Simulation summary

formula; case; functional; remark; ω_harm [cm⁻¹]
amorphous SiO2 with 4.1 OH per nm²; "band of the O-H stretch of hydrogen-bonded OH bonded to Si (the higher in wavenumber of 2 such; one mode per cell) at the reacting site after the step (O)2Hf(NEtMe)2* + H2O → (O)2Hf(NEtMe)(OH)* + HNEtMe (earlier: Hf(NEtMe)4 binds at O-H and loses NEtMe as HNEtMe, then the grafted group loses NEtMe as HNEtMe to another O-H), 1.5 nm² cell"; GGA-PBEsol; "such values missed their lab check in r2SCAN+rVV10; one small patch, and a learned potential made the glass; the product may have lower forms"; 3275